DFT results

At the HSE06 on r2SCAN geometries level, an O atom (bonded to 2 Ga and 1 Zn; 3.88 Å from the defect) at interstitial H (charge +1; as a hydroxyl; nearest metals Zn at 2.6 Å, In at 2.6 Å, In at 2.7 Å, Zn at 2.9 Å and Zn at 3.1 Å) in low-density a-InGaZnO4 (ρ = 5.24 g/cm³) (remark: such values missed their lab check; a learned potential made the glass) shows a ¹⁷O NMR quadrupolar coupling parameter C_Q of 4.86 MHz.